Sc8FeCu2 (C2/m) was studied in BEEF-vdW (remark: doubtful: it includes the strain energy of another functional's geometry), where its energy of formation equals -0.14 eV/atom.

NiAl2O4 (nickel aluminate) (Fd-3m) was studied in r2SCAN+rVV10, where its energy of formation equals -2.62 eV/atom. In experiments on it, the formation enthalpy is -459.25 kcal/mol (298 K).

Within MS-PBEl, Ba2SrGa (P4/mmm) (remark: doubtful: it includes the strain energy of another functional's geometry) is found to have an energy of formation of -0.19 eV/atom.

Within vdW-DF-cx, Li4Sr2AsPH2 (Amm2) is found to have an energy of formation of -0.85 eV/atom.